DFT results

1T-HfSe2, ultrathin sheet, 4 layers by LAK => ionization potential 5.84 eV
Ta2O5(010) surface [Cmmm], 19.3 Å film by LDA => ionization potential 5.91 eV
CsAg3S2 [C2/m], (100) surface, 7.3 Å film by r2SCAN => ionization potential 4.13 eV
rock-salt SrO [Fm-3m], (001) surface, 10.4 Å film by PBE => ionization potential 3.57 eV
Bi2O2Se(101) surface [I4/mmm], 3.7 Å film by PBE+D3(BJ) => ionization potential 5.06 eV [experiment: Bi2O2Se (I4/mmm): ionisation energy 5.1 eV (n-type, valence band level)]
MnZnCl4, sheet by HSE06 => ionization potential 7.92 eV
SnSi2Ge3(100) surface [I-4m2], 6.1 Å film, hydrogen-capped by PBE => ionization potential 4.43 eV
GaAlO3(10-11) surface [R-3], 12.1 Å film by HSE06@PBE => ionization potential 8.43 eV